{"compound": "Hf0.5Zr0.5O2 (polar orthorhombic Pca2₁) doped with Gd on 6.25% of the cation sublattice and charge-balanced by vacancies on 1.56% of O sites", "system": "(001) film, +1% biaxial strain, Hf15Zr15Gd2O63 SQS cell, homogeneous polarization switching via the tetragonal phase", "method": "HSE06 on r2SCAN+rVV10 geometries", "remark": "the tetragonal structure is no minimum here, so the path may pass by others; 4f levels left out", "computed VBM–CBM gap (at the transition state) [eV]": 5.15}
{"compound": "ZrO2 (polar orthorhombic Pca2₁) doped with Ba on 3.12% of the cation sublattice and charge-balanced by vacancies on 1.56% of O sites", "system": "(001)-oriented film at -2% epitaxial strain, biaxial, one Zr31BaO63 special quasirandom structure, uniform switching in which polar layers become spacers and vice versa", "method": "HSE06 on r2SCAN+rVV10 geometries", "computed VBM–CBM gap (at the transition state) [eV]": 5.32}
{"compound": "a 3-layer stack of H-MoTe2 in AbA BcB CaC stacking", "system": "sites lettered from the bottom, anions in capitals", "method": "r2SCAN+rVV10", "remark": "not checked against measurements", "computed VBM–CBM gap [eV]": 1.07}
{"compound": "polar orthorhombic HfO2 (space group Pca2₁)", "system": "in-plane cell vectors of the polar phase's (101) plane scaled by -1% biaxial strain, own orientation of lowest energy", "method": "HSE06 on r2SCAN+rVV10 geometries", "remark": "not checked against measurements", "computed VBM–CBM gap [eV]": 6.15}
{"compound": "ZrO2 (polar orthorhombic Pca2₁) doped with Sm on 6.25% of the cation sublattice and charge-balanced by vacancies on 1.56% of O sites", "system": "no applied stress, one SQS realization with cell contents Zr30Sm2O63", "method": "HSE06 on r2SCAN+rVV10 geometries", "remark": "not checked against measurements; 4f levels left out", "computed VBM–CBM gap (counting any defect levels) [eV]": 4.80}
{"compound": "tetragonal (P42/nmc) HfO2 with La on 3.12% of the cation sites, Sc on 3.12% of the cation sites and compensating vacancies on 1.56% of the O sites", "system": "stress-free, one quasi-random Hf30LaScO63 cell", "method": "HSE06", "remark": "not checked against measurements; the tetragonal cell is distorted, and is tetragonal only on average", "computed VBM–CBM gap (counting any defect levels) [eV]": 5.89}
{"compound": "sphalerite-structure Al0.67Sc0.33N:Gd (8.33 at.% of cations)", "system": "no applied stress, one SQS realization with cell contents Al28Sc16Gd4N48", "method": "LDA", "remark": "the same calculation in HSE06 missed its lab check; 4f levels left out", "computed VBM–CBM gap (counting any defect levels) [eV]": 2.45}
{"compound": "the 180° domain wall on (010) in polar orthorhombic (Pca21) ZrO2", "system": "with the tetragonal pattern kept and the polar layers in register, at +2% biaxial strain across the polar axis", "method": "HSE06 on r2SCAN+rVV10 geometries", "remark": "not checked against measurements", "computed VBM–CBM gap (of a single domain, on the supercell's k-mesh) [eV]": 5.53, "computed VBM–CBM gap (with the walls, on the supercell's k-mesh) [eV]": 5.43, "VBM energy measured from the VBM of a single domain [eV]": 0.11, "E_c − E_c(single domain) [eV]": 0.01}
{"compound": "P42/nmc-phase Hf0.5Zr0.5O2 (tetragonal)", "system": "in-plane lattice fixed to the polar phase's (001) plane at 0% biaxial strain, most stable orientation of this phase, one Hf16Zr16O64 special quasirandom structure", "method": "LDA", "remark": "not checked against measurements", "computed VBM–CBM gap [eV]": 4.26}
{"compound": "tetragonal P42/nmc phase of ZrO2 with Sc on 6.25% of the cation sublattice, 1.56% of O sites vacant for charge compensation and a further 3.12% vacant without compensation", "system": "no applied stress, one SQS realization with cell contents Zr30Sc2O61", "method": "r2SCAN+rVV10", "remark": "not checked against measurements", "computed VBM–CBM gap (counting any defect levels) [eV]": 1.30}
{"compound": "vacancy-compensated Bi-doped Hf0.5Zr0.5O2 in the antipolar Pbca structure, 12.5% Bi on cation sites, 3.12% V_O on O sites", "system": "no applied stress, one SQS realization with cell contents Hf14Zr14Bi4O62", "method": "HSE06 on r2SCAN+rVV10 geometries", "remark": "not checked against measurements", "computed VBM–CBM gap (counting any defect levels) [eV]": 3.70}
{"compound": "rock salt ZnO", "system": "fully relaxed cell", "method": "LDA", "remark": "the same calculation in HSE06 missed its lab check", "computed VBM–CBM gap [eV]": 1.16}
{"compound": "wurtzite AlN with 12.5% Zn and 4.17% W on the cation sublattice", "system": "no applied stress, one SQS realization with cell contents Al40Zn6W2N48", "method": "HSE06", "remark": "this method missed its lab check", "computed VBM–CBM gap (counting any defect levels) [eV]": 2.17}
{"compound": "tetragonal (P42/nmc) ZrO2 with Sc on 12.5% of the cation sites and Ta on 12.5% of the cation sites", "system": "stress-free, one quasi-random Zr24Sc4Ta4O64 cell", "method": "HSE06", "remark": "not checked against measurements; the tetragonal cell is distorted, and is tetragonal only on average", "computed VBM–CBM gap (counting any defect levels) [eV]": 5.55}
{"compound": "oxygen-deficient antipolar Pbca ZrO2 with cation fractions of 3.12% La and 3.12% Y compensated by vacancies at 1.56% of the oxygen positions", "system": "no applied stress, one SQS realization with cell contents Zr30LaYO63", "method": "HSE06 on r2SCAN+rVV10 geometries", "remark": "not checked against measurements", "computed VBM–CBM gap (counting any defect levels) [eV]": 5.05}
{"compound": "layered hexagonal (held flat) AlN with Nd on 8.33% of the cation sites", "system": "stress-free, one quasi-random Al44Nd4N48 cell", "method": "HSE06 on r2SCAN+rVV10 geometries", "remark": "this method missed its lab check; 4f levels left out", "computed VBM–CBM gap (counting any defect levels) [eV]": 3.54}
{"compound": "polar orthorhombic (Pca21) Hf0.5Zr0.5O2 with Ce on 3.12% of the cation sites", "system": "no applied stress, one SQS realization with cell contents Zr16Hf15CeO64", "method": "HSE06", "remark": "not checked against measurements", "computed VBM–CBM gap (counting any defect levels) [eV]": 4.15}
{"compound": "tetragonal (P42/nmc) Hf0.5Zr0.5O2 with Ca on 3.12% of the cation sites, compensating vacancies on 1.56% of the O sites and uncompensated vacancies on 3.12% of the O sites", "system": "stress-free, one quasi-random Zr16Hf15CaO61 cell", "method": "HSE06", "remark": "not checked against measurements; the tetragonal cell is distorted, and is tetragonal only on average", "computed VBM–CBM gap (counting any defect levels) [eV]": 2.12}
{"compound": "anatase polymorph of TiO2 with 1 Ba and 2 Ta incorporated substitutionally at Ti sites for every 16 formula units", "system": "most stable of the configurations tested, unstressed, P1 space group", "method": "PBEsol", "remark": "not checked against measurements", "computed VBM–CBM gap [eV]": 1.77}
{"compound": "non-polar orthorhombic (Pbcn) HfO2 with Gd on 6.25% of the cation sites and Nb on 6.25% of the cation sites", "system": "stress-free, one quasi-random Hf28Gd2Nb2O64 cell", "method": "HSE06 on r2SCAN+rVV10 geometries", "remark": "not checked against measurements; 4f levels left out", "computed VBM–CBM gap (counting any defect levels) [eV]": 5.15}
{"compound": "wurtzite AlN with Zn on 8.33% of the cation sites and Si on 8.33% of the cation sites", "system": "(0001) film at -1% biaxial strain, one quasi-random Al40Zn4Si4N48 cell", "method": "r2SCAN+rVV10", "remark": "the same calculation in HSE06 missed its lab check", "computed VBM–CBM gap (counting any defect levels) [eV]": 3.95}
{"compound": "Ti-doped wurtzite ZnO with Ti on 4.17% of cation sites and charge-compensating vacancies on 4.17% of cation sites", "system": "no applied stress, one SQS realization with cell contents Zn44Ti2O48", "method": "r2SCAN+rVV10", "remark": "the same calculation in HSE06 missed its lab check", "computed VBM–CBM gap (counting any defect levels) [eV]": 1.24}
{"compound": "planar-constrained hexagonal h-GaN with 16.7% of the cations replaced by Y", "system": "ε_xx = ε_yy = +1% referred to the wurtzite phase's (0001) plane, one SQS realization, Ga40Y8N48", "method": "LDA", "remark": "the same calculation in HSE06 missed its lab check", "computed VBM–CBM gap (counting any defect levels) [eV]": 1.72}
{"compound": "rutile-structured TiO2 with Ti-site Ge substitution (2 in 8 f.u.)", "system": "one SQS realization, zero-stress geometry, s.g. P1", "method": "PBEsol", "remark": "not checked against measurements", "computed VBM–CBM gap [eV]": 1.68}